Calculated properties

Within HSE, interstitial K in zinc-blende InSb [F-43m] (with the pure elements as reservoirs) (remark: an unsure finite-size correction; a lower state may be missing; not checked against measurements) is found to have a formation energy with Fermi level in mid gap of 0.25 eV, a most stable charge with Fermi level in mid gap of 1 e and a formation energy with Fermi level at valence band top (charge +1) of 0.07 eV.